DFT results

When Zn<sub>2</sub>CdLi<sub>3</sub>Sb<sub>3</sub> (No. 44) is calculated with r²SCAN+rVV10, the calculated E<sub>gap</sub> is 1.1 eV.
When FeNa<sub>2</sub>O<sub>3</sub> (No. 36) is calculated with DFT-r2SCAN, the calculated E<sub>gap</sub> is 0.7 eV.
We ran GW (G₀W₀@r²SCAN) on WLi<sub>2</sub>O<sub>4</sub> (No. 122) (start: r²SCAN) and found that its calculated E<sub>gap</sub> is 7.9 eV. As measured, WLi2O4 (R-3) has an optical gap of 3.5 eV (indirect allowed Tauc fit, UV-Vis Kubelka-Munk Tauc plot).
We ran DFT-HSE06 on Li<sub>2</sub>BaMgP<sub>2</sub>O<sub>8</sub> (No. 147) and found that its calculated E<sub>gap</sub> is 7.9 eV.
We ran DFT-HSE06 on IrSCl<sub>3</sub> (No. 8) and found that its calculated E<sub>gap</sub> is 3.3 eV.
When GeReO<sub>4</sub> (No. 109) is calculated with DFT-HSE06, the calculated E<sub>gap</sub> is 1.2 eV.
When CoMgCaH<sub>5</sub> (No. 129) is calculated with evGW0, the calculated E<sub>gap</sub> is 0.8 eV.
We ran DFT-PBE on MgSO<sub>4</sub> (No. 152) and found that its calculated E<sub>gap</sub> is 5.5 eV.
We ran DFT-r2SCAN on AuSnF8 (P1) (no spin) and found that its calculated E<sub>gap</sub> is 0.9 eV.
When Be<sub>2</sub>Rh<sub>2</sub>La (No. 139) is calculated with DFT-r2SCAN, the calculated E<sub>gap</sub> is 0.0 eV.
When PdNa<sub>2</sub>Se<sub>2</sub> (No. 71) is calculated with DFT-HSE06, the calculated E<sub>gap</sub> is 1.1 eV.
When Sr<sub>2</sub>NaNI<sub>2</sub> (No. 166) is calculated with DFT-r2SCAN, the calculated E<sub>gap</sub> is 2.3 eV.
When TlSe-type TlS is calculated with DFT-HSE06, the calculated E<sub>gap</sub> is 1.1 eV. Experiment gives it a band gap of 0.9 eV.
We ran DFT-r2SCAN on PdAs2 (Pnnm) and found that its calculated E<sub>gap</sub> is 0.0 eV.
We ran DFT-HSE06 on KBrO<sub>3</sub> (No. 160) and found that its calculated E<sub>gap</sub> is 5.2 eV.
We ran DFT-HSE06 on LiAsF<sub>6</sub> (No. 148) and found that its calculated E<sub>gap</sub> is 8.4 eV.
When SmAsTe (No. 62) is calculated with DFT-HSE06 (remark: 4f levels left out), the calculated E<sub>gap</sub> is 0.5 eV.
When rhombohedral BiKF₆ (R-3) is calculated with DFT-HSE06, the calculated E<sub>gap</sub> is 5.5 eV.
When Ba<sub>2</sub>CN<sub>2</sub>Cl<sub>2</sub> (No. 64) is calculated with DFT-PBE, the calculated E<sub>gap</sub> is 2.4 eV.
When SnCs (No. 82) is calculated with DFT-HSE06, the calculated E<sub>gap</sub> is 1.2 eV.
We ran DFT-r2SCAN on WTiP<sub>2</sub> (No. 194) and found that its calculated E<sub>gap</sub> is 0.0 eV.
We ran DFT-HSE06 on Mn<sub>4</sub>KAsSe<sub>3</sub> (No. 38) and found that its calculated E<sub>gap</sub> is 2.4 eV.
We ran DFT-HSE06 on Cu<sub>3</sub>Lu<sub>3</sub>Sb<sub>4</sub> (No. 220) and found that its calculated E<sub>gap</sub> is 0.8 eV.
We ran DFT-r2SCAN on In<sub>2</sub>Nb (No. 129) and found that its calculated E<sub>gap</sub> is 0.0 eV.